Calculated properties

* otherwise H-covered Si(110), band of the Si-H stretch of SiH bonded to three Si (2 modes per cell) at the reacting site after the step SiH2Cl2(g) → SiH2Cl* + Cl* (at two bonded surface atoms (bare Si and bare Si)), 1.3 nm² cell: r²SCAN+rVV10 (remark: not checked against measurements; this method's intensities are noisy on Si and Ge, and weak ones by twofold or more; the product may have lower forms) infrared band strength per cell for out-of-plane polarisation 8.1 km/mol
* hydroxylated α-cristobalite SiO2(101) (single silanols, 4.9 OH/nm²), band of the antisymmetric C-H stretch of CH3 bonded to O (4 modes per cell) at the reacting site after the step O-H* + Si(nPr)(OMe)3 → O-Si(nPr)(OMe)2* + MeOH, cell area 1.6 nm²: rev-vdW-DF2 (remark: not checked against measurements; the product may have lower forms) infrared band strength per cell for out-of-plane polarisation 17 km/mol